When FePb$_{2}$TaSe$_{6}$ (Fm$\bar{3}$m, cubic) is calculated with PBE, the mass per unit volume is 7.373 g cm⁻³, the mean nearest-neighbor separation is 2.701 Å, the lattice parameter along the a axis is 10.04 Å and the ⟨d$_{NN}$⟩ (Se site, 2-fold coordination) is 2.511 Å.

We ran PBE on Co$_{6}$GeSi (P4/mmm, tetragonal) and found that its mass per unit volume is 8.564 g cm⁻³, its mean nearest-neighbor separation is 2.471 Å, its lattice parameter along the a axis is 3.532 Å, its lattice constant c is 7.060 Å and its ⟨d$_{NN}$⟩ (Co site, 12-fold coordination) is 2.497 Å.

We ran PBEsol on SrCaHf2O6 (Fm-3m) and found that its mass per unit volume is 7.102 g cm⁻³, its mean nearest-neighbor separation is 2.209 Å, its lattice parameter along the a axis is 8.159 Å and its ⟨d$_{NN}$⟩ (Hf site, 6-fold coordination) is 2.040 Å.

When Hg5S3Se2 (R3m) is calculated with r2SCAN, the mass per unit volume is 7.576 g cm⁻³, the mean nearest-neighbor separation is 2.601 Å, the lattice parameter along the a axis is 4.269 Å, the lattice constant c is 52.38 Å and the ⟨d$_{NN}$⟩ (Hg site, 4-fold coordination) is 2.617 Å.

When HfTiVN$_{3}$ (P$\bar{3}$m1, trigonal) (P-3m1 order with 33% unlike pairs) is calculated with r2SCAN, the mass per unit volume is 8.881 g cm⁻³, the mean nearest-neighbor separation is 2.136 Å, the lattice parameter along the a axis is 3.066 Å and the lattice constant c is 14.67 Å.

When BiRuO$_{3}$ (R3c, rhombohedral) is calculated with PBE, the mass per unit volume is 9.627 g cm⁻³, the mean nearest-neighbor separation is 2.129 Å, the lattice parameter along the a axis is 5.795 Å, the lattice constant c is 12.74 Å and the ⟨d$_{NN}$⟩ (Ru site, 6-fold coordination) is 2.072 Å.

When Pd2AuAg (Fm-3m) is calculated with LDA, the mass per unit volume is 14.05 g cm⁻³, the mean nearest-neighbor separation is 2.709 Å, the lattice parameter along the a axis is 6.255 Å and the ⟨d$_{NN}$⟩ (Ag site, 8-fold coordination) is 2.709 Å.

Experiment gives Na3Bi (P63/mmc) a density of 3.7 g/cm³ (X-ray density) and a = 5.45, c = 9.66 Å (Na3As type). We ran PBEsol on hexagonal Na3Bi (P63/mmc) and found that its mass per unit volume is 3.774 g cm⁻³, its mean nearest-neighbor separation is 3.165 Å, its lattice parameter along the a axis is 5.415 Å, its lattice constant c is 9.634 Å and its ⟨d$_{NN}$⟩ (Bi site, 11-fold coordination) is 3.354 Å.

When CdZnIn$_{4}$O$_{8}$ (F$\bar{4}$3m, cubic) (+1.5% uniaxial strain along [001]) is calculated with r2SCAN, the mass per unit volume is 6.739 g cm⁻³, the mean nearest-neighbor separation is 2.132 Å, the distance from cadmium to the closest atom in its first coordination shell is 2.177 Å, the maximum first-shell Cd–neighbour separation r$_{max}$ is 2.177 Å and the mean lateral strain ε$_{lat}$ is -0.564 %.

When CrFe$_{3}$O$_{6}$ (R3, rhombohedral) is calculated with PBE, the mass per unit volume is 5.199 g cm⁻³, the mean nearest-neighbor separation is 1.940 Å, the lattice parameter along the a axis is 5.026 Å, the lattice constant c is 13.82 Å and the ⟨d$_{NN}$⟩ (Cr site, 6-fold coordination) is 1.968 Å.

We ran PBE on Rb$_{2}$Sn$_{2}$O$_{5}$ (P4/mmm, tetragonal) and found that its mass per unit volume is 5.311 g cm⁻³, its mean nearest-neighbor separation is 2.247 Å, its lattice parameter along the a axis is 4.046 Å, its lattice constant c is 9.327 Å and its ⟨d$_{NN}$⟩ (Sn site, 5-fold coordination) is 2.064 Å.

When Al$_{2}$AsSb (R3m, rhombohedral) is calculated with PBEsol, the mass per unit volume is 3.994 g cm⁻³, the mean nearest-neighbor separation is 2.518 Å, the lattice parameter along the a axis is 4.188 Å, the lattice constant c is 20.58 Å and the ⟨d$_{NN}$⟩ (Al site, 4-fold coordination) is 2.569 Å.